CsHBrI (Pm) by LDA → lowest optical-branch frequency at the BZ center (negative for an imaginary mode) 27.65 cm^-1, average high-frequency dielectric constant 3.226, long-wavelength index of refraction (isotropic average) 1.796
CoInSb (F4̄3m) by MACE-MPA-0 (machine-learned potential) → lowest optical-branch frequency at the BZ center (negative for an imaginary mode) 135.9 cm^-1
HgBe₄S₅ (I4̄m2) by PBEsol → lowest optical-branch frequency at the BZ center (negative for an imaginary mode) 34.27 cm^-1, average high-frequency dielectric constant 6.240, long-wavelength index of refraction (isotropic average) 2.498, birefringence Δn (ne − no) 0.054
ZrW₂S₅Se (Cm), at a pressure of 4.5 GPa by rVV10 → lowest optical-branch frequency at the BZ center (negative for an imaginary mode) 46.77 cm^-1